* α-cristobalite SiO2(101) with 4.9 single silanols per nm², band of the O-H stretch of weakly hydrogen-bonded OH bonded to Si (the lower in wavenumber of 2 such; 2 modes per cell) at the reacting site before the step O-H* + SiMe3(NEt2) → O-SiMe2(NEt2)* + CH4, 1.6 nm² cell: r²SCAN+rVV10 average interatomic distance in the bonds that stretch 0.968 Å, interatomic force constant along the bond axis, from the Cartesian Hessian 47.1 eV/Å², H-bond length d(H···O) 2.30 Å
* β-Si3N4(10-10) with 4.5 NH2/nm² and 4.5 NH/nm², band of the antisymmetric N-H stretch of NH2 bonded to Si (2 modes per cell) at the reacting site after the step N-H* + HfCl4 → N-HfCl3* + HCl, supercell cross-section 1.3 nm²: rev-vdW-DF2 (remark: the product may have lower forms) average interatomic distance in the bonds that stretch 1.020 Å